Computed values

1. gas-phase reaction PtBr3 → PtBr2 + Br: PBE0-D3(BJ) (remark: not checked against measurements; spin-orbit coupling is treated only roughly) ΔH_diss(298 K) of the bond 157.5 kJ mol⁻¹, entropy of reaction at 298 K and 1 bar 97 J/(mol K)
2. Cu(111) surface reaction between an adsorbed hfac ligand and H₂O* that produces H(hfac)* and OH*, Hhfac: hexafluoroacetylacetone (enol), hfac: hexafluoroacetylacetonate: harmonic transition-state theory on rev-vdW-DF2 (remark: this method missed its lab check on barriers; a lower minimum lies just before the saddle) common logarithm of the rate constant of the forward reaction in s⁻¹ per site, at 200 °C and unit coverages 7.5, common logarithm of the rate constant of the forward reaction in s⁻¹ per site, at 300 °C and unit coverages 7.9, common logarithm of the rate constant of the forward reaction in s⁻¹ per site, at 400 °C and unit coverages 8.2
3. AlSb (F-43m), interstitial F: HSE06 distance between F and its nearest neighbor Al in the +1 charge state 1.73 Å, distance between F and its nearest neighbor Al in the -1 charge state 1.93 Å
4. Pt(111)/wz-Al₀.₆₇Sc₀.₃₃N(0001)/Pt(111) heterostructure under short-circuit conditions, 8 cation planes thick, ordered alloy with zigzag chains of the rarer cation, fcc Pt strained to fit the film, abrupt single-domain model, with Al in place of all the outermost cations at its top interface, polarized away from the top interface, at the interface that the polarization points away from: r2SCAN+rVV10 (remark: not checked against measurements) interlayer spacing between the last cation layer of the film and the first electrode layer 2.51 Å, out-of-plane buckling of the electrode's atomic layer adjacent to the film 0.36 Å, net Bader charge on the half of the electrode adjacent to the interface 0.18 e/nm², mean QTAIM charge of the outermost N atoms in the film -1.92 e, maximum height of the film's N atoms above its outermost cation plane 0.44 Å
5. clean Si(001)-2×1 terminated by a monolayer of Ge, reaction Pb (adatom) + Ge (top layer) → Pb (top layer) + Ge (adatom) (an adatom's exchange into the top layer), 2.36 nm² surface cell: transition-state theory on RPBE//r2SCAN+rVV10 (remark: not checked against measurements; a spin crossing wasn't calculated; a structure isn't fully relaxed; its electronic state is in doubt) log10(k/s⁻¹) at 400 °C 3.7, log10(k/s⁻¹) at 600 °C 5.9, log10(k/s⁻¹) at 800 °C 7.2, log10(k/s⁻¹) at 1000 °C 8.2
6. W(110) (bare) against a-Si₃N₄ terminated by NH₂ at 4.3 per nm² and NH at 4.3 per nm², initial uptake of MoOF4 after the inhibitor bis(dimethylamino)dimethylsilane (100 Pa; a full layer wherever it stays), precursor supplied at 10 Pa: transition-state theory on r2SCAN+rVV10 (no better than guessing on published processes) (remark: this method missed its lab check on sticking probabilities; first steps on ideal surfaces, not a film's selectivity; one patch of a glass that a learned potential made; the slab has a lower form; this approach missed its lab check on selectivity; uptake on W(110) is rough) lg of the substrate-to-substrate uptake rate ratio, W(110) divided by Si₃N₄, T = 250 °C 0.0, lg of the substrate-to-substrate uptake rate ratio, W(110) divided by Si₃N₄, T = 400 °C 0.0
7. rock salt GaN, stress-free: HSE06 on r2SCAN+rVV10 geometries (remark: this method missed its lab check) theoretical Eg 2.1 eV
8. HCl* → Cl* + H* on N-precovered Rh(111) (6.0 N/nm²), surface cell area 1.01 nm²: RPBE//rev-vdW-DF2 (remark: the layer has a lower arrangement that the search missed; the layer rearranges into a lower form than its reference; any barrier to entering the layer is left out) transition-state energy relative to the gas-phase reactant 0.07 eV
9. [BiF₄(H₂O)]⁻ anion in water, distorted square pyramidal, S = 0: B3LYP-D4/C-PCM with no outer waters harmonic wavenumber of the highest-frequency mode 3829 cm-1
10. O-covered Mo(110) (0.50 ML, threefold sites, 2×1), Zr atom (in C9H17N2Zr; bonded to 2 N and 5 C, and to 2 O of the surface) of reacted ZrCp(NMe2)3 (split into C9H17N2Zr (on Mo and O) and C2H6N (on Mo)), adsorption density 0.89 nm⁻²: RPBE ΔSCF on r2SCAN+rVV10 geometries (remark: its lab check passed, but had no case like this; its calibration, in a metal, may not carry over; other products may be lower; less sure for a transition metal in a compound) Fermi-referenced Zr 3d5/2 XPS binding energy calibrated to a single measured peak 180.76 eV
11. gas-phase dissociative ionization e⁻ + GeH2(NCMe) → GeH2 + MeCN⁺ + 2 e⁻, NCMe: acetonitrile: PBE0-D3(BJ)//ωB97X-D3(BJ) (remark: not checked against measurements) thermochemical reaction threshold ΔE(0 K) 12.55 eV
12. amorphous InGaZnO₄ quenched at 270 K/ps, O atom (neighbours Ga at 1.90 Å (which has 5 O), Zn at 1.98 Å (4 O), Zn at 2.05 Å (4 O), In at 2.19 Å (5 O)), defect-free quenched configuration #1, spectral broadening 1 eV, measured ZnO peak used as the energy calibration standard: r2SCAN with a full core hole (remark: not checked against measurements; a learned potential made the glass) O K-edge XANES peak height (absolute cross section, peak 1 of 3) 1.15 Mb, O K-edge absorption cross section at the 2nd of 3 peaks 0.99 Mb, photoabsorption cross-section σ at the 3rd of 3 O K-edge peaks 0.78 Mb